First-principles data

At the HSE06+D3 level, Rb3Li2SiAs3 (space group C2/m) shows a calculated E_gap of 1.99 eV.

At the G0W0 with spin-orbit coupling level, O8TeZr3 (space group #1) shows a calculated E_gap of 4.34 eV.

According to an optimally tuned hybrid with spin-orbit coupling, ZrGeO4 (space group I41/a) has a calculated E_gap of 6.47 eV.

At the r²SCAN+rVV10 level, RbScTe2 (space group #166) (non-spin-polarized) shows a calculated E_gap of 1.12 eV.